Calculated properties

DFT-r2SCAN run on orthorhombic ordered ScCo₂Mg₀.₅Zn₀.₅ [No. 38] (remark: doubtful: the cells may be in different spin or electronic states, so their differences needn't come from the stated change) finished: bulk modulus = 132 GPa
DFT (LDA) run on tetragonal Ba₂TeH₂ [No. 139] finished: bulk modulus = 40 GPa
PET-OMat-S (machine-learned potential) run on monoclinic Fe₅MnCoNi₅ [No. 8] finished: bulk modulus = 120 GPa
DFT-PBEsol run on cubic B₄As₃P [No. 215] finished: bulk modulus = 148 GPa
DFT-r2SCAN run on orthorhombic La₄AgAu₃Si₄ [No. 44] finished: bulk modulus = 91 GPa
MACE-MPA-0 (machine-learned potential) run on triclinic ordered AgInTe₀.₂₅Se₁.₇₅ [No. 1] finished: bulk modulus = 36 GPa
PET-OMat-S (machine-learned potential) run on rhombohedral ZrTa₂Ir₂Ga₂ [No. 166] finished: bulk modulus = 140 GPa
MACE-MPA-0+D3(BJ) (machine-learned potential) run on monoclinic HfZrTiPtS₈ [No. 10] finished: bulk modulus = 38 GPa
DFT-r2SCAN run on monoclinic ordered Cs₀.₅Rb₀.₅Ag₃Te₂ [No. 12] finished: bulk modulus = 12 GPa
SevenNet-0 (machine-learned potential) run on hexagonal CaPtO₃ [No. 182] finished: bulk modulus = 90 GPa
PET-OMAD-S+D3(BJ) (machine-learned potential) run on monoclinic ordered Ti₂Ru₃BiSb₀.₅As₀.₅ [No. 8] finished: bulk modulus = 187 GPa
MACE-MPA-0 (machine-learned potential) run on tetragonal Ba₂Sr₄Bi₃O₂ [No. 139] finished: bulk modulus = 29 GPa
PET-OMAD-S (machine-learned potential) run on rhombohedral Ba₃Au [No. 166] finished: bulk modulus = 9 GPa
SevenNet-0 (machine-learned potential) run on IrPdPtAgO6 [R3] finished: bulk modulus = 137 GPa
DFT-r2SCAN run on orthorhombic MoRu₂Ni₂ [No. 42] finished: bulk modulus = 273 GPa
DFT-r2SCAN run on CuPt2NiAl4 [Pmmm] finished: bulk modulus = 176 GPa